Ba<sub>3</sub>ScSb<sub>3</sub> (P2<sub>1</sub>/c, no. 14) / r2SCAN+rVV10 / band gap pressure coefficient -36.6 meV/GPa / calculated bandgap volume deformation potential α<sub>V</sub> 1.12 eV / calculated V(∂E<sub>g</sub>^dir/∂V) 1.03 eV / bulk modulus under hydrostatic loading 30.6 GPa